ordered Mg₀.₂₅Zn₀.₇₅F₂ (space group #8) | r2SCAN shifted to the HSE06 gap | optical absorption edge at 1 μm⁻¹ (direct transitions only) 7.45 eV | calculated absorption onset energy minus bandgap 0.88 eV | optical absorption edge at 10 μm⁻¹ (direct transitions only) 8.16 eV | direct-transition absorption coefficient α(589 nm) 0.00 per μm | limiting efficiency of a 0.5-micrometre-thick solar cell based on the direct absorption spectrum 0.0 %
V4Mo2In3C3 (space group C2/c) | r2SCAN meta-GGA | bulk resistivity times mean free path along the axis where the product is largest 25.1 ×10⁻¹⁶ Ω m²
Rb2Ni3PdF12 (space group R-3m) | r2SCAN+U | hole effective mass in the ab plane 2.0 m₀
strontium yttrium ruthenium silicide SrYRu₂Si₂ (space group #99) | r2SCAN meta-GGA | avg. Bader vol. (Sr) 21.2 Å³ | avg. Bader vol. (Y) 20.4 Å³ | avg. Bader vol. (Ru) 19.8 Å³ | avg. Bader vol. (Si) 23.8 Å³
Ca4Mg3H14 (space group P-62m) | r2SCAN + spin-orbit coupling | valence-band spin splitting Δ_v 0.00 meV | SOC-induced conduction-band spin splitting 0.00 meV
bismuth scandium selenide BiSc₆Se₅ (space group #12) | r2SCAN meta-GGA | volume-normalized absorption cross section of a small nanosphere in water (400–700 nm) 19 μm²/μm³ | volume-normalized absorption cross section of a small nanosphere in water (700–1350 nm) 17 μm²/μm³
iron phosphide Fe₄P₃ (space group #12) | r2SCAN meta-GGA | calculated band gap 0.0 eV
Rh₄Sb₃Te₅ (space group #146) | r2SCAN meta-GGA | plasma energy 2.24 eV | rms Fermi velocity ⟨v_F²⟩^(1/2) 3.39 ×10⁵ m/s | figure of merit ρ_0λ 34.1 ×10⁻¹⁶ Ω m² | plasma frequency along the direction where it is lowest 1.88 eV | largest principal value of ω_p 2.39 eV | ρλ product along the best axis 30.7 ×10⁻¹⁶ Ω m²
K3RuO3 (space group Cmcm) | r2SCAN meta-GGA | average Bader charge of K 0.82 e | average Bader charge of Ru 0.97 e | average Bader charge of O -1.14 e
gold zinc germanide Au₆ZnGe₂ (space group #12) | r2SCAN meta-GGA | 4p-projected electron count per Ge site in the occupied bands 2.8 | Ge 4p-band center vs. E_F (occupied states) -4.17 eV
europium gadolinium aluminum oxide EuGdAl₃O₇ (space group #4) | HSE06 hybrid DFT | calculated minimum direct energy gap 2.02 eV
intermetallic Y₂PtCu (space group #11) | r2SCAN meta-GGA | Pt–Cu nearest-neighbor distance 2.74 Å | Y–Cu nearest-neighbor distance 2.91 Å